Simulation summary

formula, system, theory, remark, E_ads per charge pair put on the faces of the bare film by taking up HCl (negative if favourable) [eV]
polar o-phase (Pca21) Hf0.5Zr0.5O2 (101) film with 8 layers of metal ions and vacuum on both sides, "polar axis c, Hf and Zr in alternate planes, with 1 × (Cl⁻ added on the positive face and H⁺ added on the negative face) per 37 Å² cell", PBEsol on r2SCAN+rVV10 geometries, not checked against measurements; the bare film is only metastable, -3.341